Calculated properties

DFT (r2SCAN) gives Zn$_{\mathrm{Sn}}$ in In2 Sn2 Sr3 [Immm] (1 in 10) a density of states within about 0.4 eV of the Fermi energy of 0.350 states/eV per atom.
DFT (PBEsol) gives Se1 Te1 Zr2 [Amm2] a density of states within about 0.4 eV of the Fermi energy of 0.419 states/eV per atom, a VRH shear modulus G of 70.04 GPa, a VRH Young's modulus of 174.7 GPa, a frequency of the highest optical mode at Γ in the computed cell of 229.7 cm⁻¹, an excess enthalpy over a mechanical mixture of P63/mmc ZrTe and P63/mmc ZrSe of 39.99 meV per atom and a polycrystalline Poisson's ratio ν (Hill average) of 0.247.
DFT (LDA) predicts that a neutral O interstitial in Cr7Se8 [C2/m] (30-atom cell) has a density of states within about 0.4 eV of the Fermi energy of 0.630 states/eV per atom, a spin polarization near E$_F$ of 0.82 %, a net magnetic moment of the simulation cell (spin only) of 6.624 Bohr magnetons and a max. atomic spin moment m$_s$ of 3.251 Bohr magnetons.
DFT (PBEsol) gives Ca2 Rh3 Ru1 Si4 [P$\bar{4}$m2] a density of states within about 0.4 eV of the Fermi energy of 0.386 states/eV per atom.
hybrid DFT (HSE06) predicts that Au1 Ba2 Ga3 Ge4 [P$\bar{4}$m2] has a density of states within about 0.4 eV of the Fermi energy of 0.277 states/eV per atom.
hybrid DFT (HSE06) predicts that Si$_{\mathrm{C}}$ (site 1 of 2) in C4 Hf8 N1 [R$\bar{3}$m] (1 in 8) has a density of states within about 0.4 eV of the Fermi energy of 0.290 states/eV per atom.
DFT (r2SCAN) predicts that Au$_{\mathrm{Ag}}$ in Ag2 Fe1 Pd9 [P4/mmm] (1 in 4) has a density of states within about 0.4 eV of the Fermi energy of 0.818 states/eV per atom, a spin polarization near E$_F$ of -27.20 %, a net magnetic moment of the simulation cell (spin only) of 11.53 Bohr magnetons and a max. atomic spin moment m$_s$ of 3.613 Bohr magnetons.
HSEsol predicts that neutral Nb$_{\mathrm{Zr}}$ in Ge2 Nb1 Sb2 Zr1 [P4mm] (24-atom cell) has a density of states within about 0.4 eV of the Fermi energy of 0.244 states/eV per atom.
DFT (PBEsol) gives O substituting for C in Sc5C [R-3m] (1 in 4) a density of states within about 0.4 eV of the Fermi energy of 1.265 states/eV per atom.
hybrid DFT (HSE06) predicts that neutral V$_{\mathrm{Ru}}$ (7-fold site) in La8 Pt2 Ru3 [P$\bar{1}$] (26-atom cell) has a density of states within about 0.4 eV of the Fermi energy of 0.620 states/eV per atom.
SCAN+rVV10 predicts that W$_{\mathrm{Hf}}$ (site 3 of 3) in Hf3 Mo2 N6 Nb1 [R3] (1 in 12) has a density of states within about 0.4 eV of the Fermi energy of 0.242 states/eV per atom.
WC predicts that neutral N$_{\mathrm{i}}$ in Ni3 Sb1 [Pm$\bar{3}$n] (32-atom cell) has a density of states within about 0.4 eV of the Fermi energy of 0.906 states/eV per atom.